DFT results

| crystal | system | functional | remark | shift of the vacuum level from the unmodified surface (against the potential deep in the slab) [eV] |
|---|---|---|---|---|
| Ge(111) with a full Cl monolayer, one per outermost Ge, plus 0.8 adsorbed O per nm² | surface unit cell of 1.25 nm² | r2SCAN+rVV10 | a rebuilt layer, which a real surface needn't reach; this method missed its lab check on level shifts | 0.07 |
| fluorinated rutile GeO2(110), with 5.6 terminal F and 5.6 bridging F per nm², after adsorbing 3.7 HF per nm² | 1.07 nm² cell | rev-vdW-DF2//r2SCAN+rVV10 | a rebuilt layer, which a real surface needn't reach; sensitive to the slab's thickness | -0.34 |
| hydroxylated, reconstructed tetragonal SrTiO3(001) with a SrO termination, twofold Sr-bridging OH and lattice OH, following replacement of 0.8 OH per nm² by Cl | surface unit cell of 1.21 nm² | rev-vdW-DF2//r2SCAN+rVV10 | - | 0.70 |
| m-WO3(001), clean before modification, with 2.8 O nm⁻² converted to 2 Cl each | surface unit cell of 1.08 nm² | rev-vdW-DF2//r2SCAN+rVV10 | - | 0.31 |
| Si(111), with one F on each top Si atom, after adsorbing 5.2 F per nm² | 1.15 nm² cell | r2SCAN+rVV10 | a rebuilt layer, which a real surface needn't reach; this method missed its lab check on level shifts | -0.24 |
| (1-102) surface of α-Al2O3 with 0.8 HF per nm² adsorbed on the clean surface | surface unit cell of 1.22 nm² | rev-vdW-DF2//r2SCAN+rVV10 | - | 0.27 |
| F-substituted GaN(0001) (1.0 N per nm² → 3 F each, F/Ga_top = 3/4) | surface unit cell of 1.05 nm² | rev-vdW-DF2//r2SCAN+rVV10 | a rebuilt layer, which a real surface needn't reach; the polar slab has an unscreened field | -0.44 |